Simulation summary

r2SCAN gives Mn$_{3}$Co$_{4}$Si [I4/mmm] a smallest principal plasma frequency of 2.78 eV, a max. eigenvalue of the ω$_{p}$ tensor of 2.94 eV, a plasma frequency along the a axis of 2.78 eV, a plasma frequency along the b axis of 2.78 eV, an ω$_{p}$ (E ∥ c) of 2.94 eV and an rms Fermi velocity of 2.47 10⁵ m/s. G0W0@r2SCAN (with r2SCAN's spin-orbit coupling added) gives MgGeAs2 [I-42d] a calculated energy of the minimum direct gap above E$_{g}$ in G₀W₀ with SO coupling of 0.00 eV. HSE06 predicts that Zn$_{3}$BeS$_{4}$ [R3m] has a calculated band gap E$_{g}$ of 3.83 eV. isotropic Eliashberg theory in r2SCAN gives Zr$_{3}$Rh$_{3}$Al [Cmcm] an isotropic Eliashberg T$_{c}$ of 2.4 K.